Simulation summary

formula	symmetry	system	method	remark	surface energy relative to the bulk and H2 molecules [J/m²]
diamond cubic Si(1 1 0) surface	Fd-3m	3.8 Å layer with hydrogen surface passivation	DFT (PBEsol)	-	0.172
SiGe	R-3m	(10-10) surface, 5.7 Å film, hydrogen-capped	r2SCAN meta-GGA	doubtful: it includes the strain energy of another functional's geometry	0.343
hexagonal SnGe(11-20) surface	P6_3mc	6.5 Å layer with hydrogen surface passivation	PW91	-	0.303
lonsdaleite Ge(10-11) surface	-	7.8 Å layer with hydrogen surface passivation	DFT-LDA	doubtful: it includes the strain energy of another functional's geometry	0.191
3C-SiC	F-43m	(110) surface, 18.6 Å film, hydrogen-capped	DFT (PBE)	-	-0.101
trigonal SnGeSi(11-20) surface	P3m1	8.3 Å layer with hydrogen surface passivation	r2SCAN meta-GGA	doubtful: it includes the strain energy of another functional's geometry	0.243
lonsdaleite (C)	P63/mmc	(10-11) surface, 12.5 Å film, hydrogen-capped	r2SCAN meta-GGA	doubtful: it includes the strain energy of another functional's geometry	-0.954
trigonal SnSiGe2(11-20) surface	P3m1	4.1 Å layer with hydrogen surface passivation	r2SCAN meta-GGA	doubtful: it includes the strain energy of another functional's geometry	0.280
orthorhombic SnSi2Ge3(0 1 0) surface	Imm2	18.2 Å layer with hydrogen surface passivation	DFT (PBE)	doubtful: it includes the strain energy of another functional's geometry	0.243
trigonal Ge5Si(11-20) surface	P3m1	8.1 Å layer with hydrogen surface passivation	RPBE	doubtful: it includes the strain energy of another functional's geometry	0.297
α-Sn(1 1 0) surface	Fd-3m	4.7 Å layer with hydrogen surface passivation	MACE-MPA-0 (machine-learned potential)	-	0.378
monoclinic SnSi3(1 0 0) surface	P2/m	17.1 Å layer with hydrogen surface passivation	DFT (PBEsol)	-	0.255
Ge3Sn	P-3m1	(10-10) surface, 7.2 Å film, hydrogen-capped	DFT (PBEsol)	-	0.329
tetragonal Ge2Si(1 0 0) surface	I-4m2	4.0 Å layer with hydrogen surface passivation	vdW-DF2	doubtful: it includes the strain energy of another functional's geometry	0.182